Simulation summary

r2SCAN meta-GGA run on Li5CrCl8 in Cmmm finished: lattice constant a = 7.209 Å, lattice constant b = 10.11 Å, lattice constant c = 7.190 Å
r2SCAN meta-GGA run on monoclinic Hf2ZrTi3N6 in Cm finished: lattice constant a = 13.62 Å, lattice constant b = 3.125 Å, lattice constant c = 6.240 Å, β of the conventional cell = 103.2 °
r2SCAN meta-GGA run on rhombohedral Cd3HgS2Te2 in R3m, I atom occupying a S lattice site (I_S) (next to 4 Cd), 1 of 8 replaced finished: lattice constant a = 4.460 Å, lattice constant c = 43.56 Å, mean distance from the doped site to its 4 nearest neighbours = 3.064 Å, change in volume per atom = 3.611 %
r2SCAN meta-GGA run on Hf2Ni4ZnAl in P-3m1 finished: lattice constant a = 4.045 Å, lattice constant c = 7.968 Å, density = 10.06 g/cm³, mean distance to the nearest neighbour = 2.492 Å, shortest distance between two atoms = 2.432 Å